crystal; space group; functional; result
La2Rh3IrSi4; #115; r2SCAN; "bare Drude plasma energy 3.99 eV; minimum unscreened plasma energy over polarizations 2.12 eV; energy of the lowest-lying plasmon 16.22 eV; −ε_1/ε_2 at 633 nm 0.00; solar absorptivity of the opaque material 44 %; visible light transmittance of a 10 nm film 33 %"
Zr2Mo3Si4; #14; r2SCAN; "bare Drude plasma energy 2.88 eV; minimum unscreened plasma energy over polarizations 2.73 eV; energy of the lowest-lying plasmon 20.06 eV; −ε_1/ε_2 at 633 nm 0.05; solar absorptivity of the opaque material 43 %; visible light transmittance of a 10 nm film 26 %"
MgAg5Ga6; #12; r2SCAN; "bare Drude plasma energy 7.35 eV; minimum unscreened plasma energy over polarizations 6.26 eV; energy of the lowest-lying plasmon 11.81 eV; −ε_1/ε_2 at 633 nm 1.1; solar absorptivity of the opaque material 20 %; visible light transmittance of a 10 nm film 21 %"
AgZn3Ga4; C2/m; r2SCAN; "bare Drude plasma energy 8.23 eV; minimum unscreened plasma energy over polarizations 5.96 eV; energy of the lowest-lying plasmon 12.52 eV; −ε_1/ε_2 at 633 nm 1.1; solar absorptivity of the opaque material 15 %; visible light transmittance of a 10 nm film 9 %"
Sr2LaZn3; #65; r2SCAN; "bare Drude plasma energy 3.21 eV; minimum unscreened plasma energy over polarizations 2.22 eV; energy of the lowest-lying plasmon 11.24 eV; −ε_1/ε_2 at 633 nm 0.44; solar absorptivity of the opaque material 36 %; visible light transmittance of a 10 nm film 31 %"
V5MnRu2; I4/mmm; r2SCAN; "bare Drude plasma energy 4.39 eV; minimum unscreened plasma energy over polarizations 3.94 eV; energy of the lowest-lying plasmon 10.76 eV; solar absorptivity of the opaque material 37 %; visible light transmittance of a 10 nm film 10 %; width of the hyperbolic region 0.00 eV"
HfZr5Ti2; Immm; r2SCAN; "bare Drude plasma energy 2.77 eV; minimum unscreened plasma energy over polarizations 2.41 eV; energy of the lowest-lying plasmon 16.37 eV; −ε_1/ε_2 at 633 nm 0.17; solar absorptivity of the opaque material 38 %; visible light transmittance of a 10 nm film 20 %"
Y2MgSn2; #71; r2SCAN; "bare Drude plasma energy 3.73 eV; minimum unscreened plasma energy over polarizations 2.44 eV; energy of the lowest-lying plasmon 13.17 eV; solar absorptivity of the opaque material 51 %; visible light transmittance of a 10 nm film 28 %; width of the hyperbolic region 0.00 eV"
HfRuSn; #189; r2SCAN; "bare Drude plasma energy 1.39 eV; minimum unscreened plasma energy over polarizations 1.33 eV; energy of the lowest-lying plasmon 17.48 eV; solar absorptivity of the opaque material 51 %; visible light transmittance of a 10 nm film 17 %; width of the hyperbolic region 0.00 eV"
Sr2Ag; #140; r2SCAN; "bare Drude plasma energy 3.61 eV; energy of the lowest-lying plasmon 4.38 eV; optical transparency window width ΔE above the plasmon 0.00 eV; −ε_1/ε_2 at 633 nm 1.3; solar absorptivity of the opaque material 32 %; visible light transmittance of a 10 nm film 54 %"
Nb2Pd6Pt; C2/m; r2SCAN; "bare Drude plasma energy 3.21 eV; minimum unscreened plasma energy over polarizations 2.81 eV; energy of the lowest-lying plasmon 9.45 eV; solar absorptivity of the opaque material 38 %; visible light transmittance of a 10 nm film 15 %; width of the hyperbolic region 0.00 eV"
HfRhPdPt; #47; r2SCAN; "bare Drude plasma energy 4.38 eV; minimum unscreened plasma energy over polarizations 4.20 eV; energy of the lowest-lying plasmon 9.71 eV; solar absorptivity of the opaque material 46 %; visible light transmittance of a 10 nm film 15 %; width of the hyperbolic region 0.00 eV"
MoMnSb; #216; r2SCAN; "bare Drude plasma energy 2.13 eV; energy of the lowest-lying plasmon 8.96 eV; solar absorptivity of the opaque material 44 %; visible light transmittance of a 10 nm film 22 %; interband ε_2 averaged over 800–2500 nm 39"
Ir3Zn5; #65; r2SCAN; "bare Drude plasma energy 4.72 eV; minimum unscreened plasma energy over polarizations 4.00 eV; energy of the lowest-lying plasmon 15.68 eV; −ε_1/ε_2 at 633 nm 0.03; solar absorptivity of the opaque material 40 %; visible light transmittance of a 10 nm film 25 %"
Ni3Au2Sn2; #166; r2SCAN; "bare Drude plasma energy 5.64 eV; minimum unscreened plasma energy over polarizations 4.72 eV; energy of the lowest-lying plasmon 13.20 eV; −ε_1/ε_2 at 633 nm 0.25; solar absorptivity of the opaque material 38 %; visible light transmittance of a 10 nm film 34 %"
HfTi2Ru3; P4/mmm; r2SCAN; "bare Drude plasma energy 4.40 eV; energy of the lowest-lying plasmon 10.59 eV; solar absorptivity of the opaque material 45 %; visible light transmittance of a 10 nm film 12 %; width of the hyperbolic region 0.00 eV; interband ε_2 averaged over 800–2500 nm 19"